First-principles data

At the DFT (r2SCAN) level, ZrTi2Al in Cmcm shows a smallest titanium–titanium separation d_min of 2.76 angstrom, a nearest-neighbour bond length d(Ti–Al) of 2.87 angstrom and a nearest-neighbour bond length d(Zr–Ti) of 2.95 angstrom. According to DFT (r2SCAN), Mg2NiAu in P4/mmm has a nearest-neighbour bond length d(Mg–Ni) of 2.66 angstrom and a nearest-neighbour bond length d(Mg–Au) of 2.80 angstrom. At the r2SCAN+rVV10 level, BaPaZnP3 in P21/m shows a nearest-neighbour bond length d(Zn–P) of 2.38 angstrom, a nearest-neighbour bond length d(Pa–P) of 2.75 angstrom and a nearest-neighbour bond length d(Ba–P) of 3.30 angstrom. At the r2SCAN+rVV10 level, MnSeI in Pmmn shows a nearest-neighbour bond length d(Mn–Se) of 2.56 angstrom and a nearest-neighbour bond length d(Mn–I) of 2.74 angstrom. At the DFT (r2SCAN) level, Li2U4W4O25 in C2/c shows a nearest-neighbour bond length d(W–O) of 1.71 angstrom, a nearest-neighbour bond length d(U–O) of 1.80 angstrom and a nearest-neighbour bond length d(Li–O) of 1.98 angstrom. According to r2SCAN+rVV10, H3O2 in C2/c has a nearest-neighbour bond length d(H–O) of 0.98 angstrom. At the DFT (r2SCAN) level, Sc3PdZn8 in R3m shows a smallest zinc–zinc separation d_min of 2.53 angstrom, a nearest-neighbour bond length d(Sc–Pd) of 2.90 angstrom and a nearest-neighbour bond length d(Sc–Zn) of 2.92 angstrom. According to DFT (r2SCAN), Li2ZnHfO4 in I-4m2 has a nearest-neighbour bond length d(Hf–O) of 2.07 angstrom, a nearest-neighbour bond length d(Li–O) of 2.09 angstrom and a nearest-neighbour bond length d(Zn–O) of 2.10 angstrom.